wurtzite AlN [P63mc], S on N's site next to a vacancy of N, charge -1, spin 1/2, about C1 symmetry, nucleus: S with 4 Al at 2.21 to 2.33 Å, part of the defect, 3.46 Å from the atom with the most spin by DD-PBE0 on HSE06 geometries (remark: the isotropic part lacks core polarization) => isotropic hyperfine parameter a for ³³S 2.75 MHz, b(³³S) [A∥ = a + 2b] 0.15 MHz
alpha-quartz SiO$_2$ [No. 154], ($\mathrm{S_{O}}$ + $\mathrm{O_{i}}$) complex, charge +1, spin 1/2, about C1 symmetry, nucleus: S with 1 O at 1.57 Å and 1 Si at 2.17 Å, part of the defect and with the most spin by DD-PBE0 on HSE06 geometries (remark: the isotropic part lacks core polarization) => isotropic hyperfine parameter a for ³³S 28.5 MHz, b(³³S) [A∥ = a + 2b] 79.5 MHz
diamond-cubic Ge [Fd-3m], In on Ge's site next to S on Ge's site, at the measured lattice, charge 0, spin 1/2, about C3v symmetry, nucleus: S with 3 Ge at 2.47 to 2.48 Å and 1 In at 2.65 Å, part of the defect, 2.47 Å from the atom with the most spin by PBEsol on HSE06 geometries (remark: the cell is far too small for this state; sensitive to the k-mesh; the isotropic part lacks core polarization) => isotropic hyperfine parameter a for ³³S 166 MHz, b(³³S) [A∥ = a + 2b] 1.84 MHz
wurtzite ZnO [P63mc], S on O's site next to S on O's site, charge +1, spin 1/2, about Cs symmetry, nucleus: S with 4 Zn at 2.27 to 2.34 Å, part of the defect and with the most spin, mean of 2 alike by DD-PBE0 on HSE06 geometries (remark: this charge is never the stable one; the isotropic part lacks core polarization) => isotropic hyperfine parameter a for ³³S 29.7 MHz, b(³³S) [A∥ = a + 2b] 38.0 MHz
beta-Ga$_2$O$_3$, ($\mathrm{Mg_{Ga}}$ + $\mathrm{S_{O}}$) complex, charge 0, spin 1/2, on the O site with 3 Ga at a mean 1.91 Å and the Ga site with 6 O at a mean 2.00 Å, about C1 symmetry, nucleus: S with 2 Ga at 2.21 to 2.33 Å, 1 O at 2.49 Å and 1 Mg at 2.55 Å, part of the defect and with the most spin by PBEsol on HSE06 geometries (remark: this charge is never the stable one; the isotropic part lacks core polarization) => isotropic hyperfine parameter a for ³³S 53.6 MHz, b(³³S) [A∥ = a + 2b] 54.7 MHz
wurtzite GaN [P63mc], Fe on Ga's site next to S on N's site, charge 0, spin 2, about Cs symmetry, nucleus: S with 3 Ga at 2.23 to 2.24 Å and 1 Fe at 2.29 Å, part of the defect, 2.29 Å from the atom with the most spin by PBEsol on HSE06 geometries (remark: the isotropic part lacks core polarization) => isotropic hyperfine parameter a for ³³S 13.3 MHz, b(³³S) [A∥ = a + 2b] 1.42 MHz
zinc-blende InP [F-43m], S on P's site next to a vacancy of P, charge +1, spin 1/2, about C1 symmetry, nucleus: S with 3 In at 2.58 to 2.61 Å, part of the defect, 6.27 Å from the atom with the most spin by DD-PBE0 on HSE06 geometries (remark: this charge is never the stable one; the isotropic part lacks core polarization) => isotropic hyperfine parameter a for ³³S 25.0 MHz, b(³³S) [A∥ = a + 2b] 1.04 MHz